When Fe<sub>3</sub>Co<sub>4</sub>Ge (iron cobalt germanide) (space group P4/mmm, no. 123) (at 4 GPa) is calculated with PET-OMat-S (machine-learned potential), the lowest optical phonon at the zone centre (negative if imaginary) is 126.4 cm⁻¹.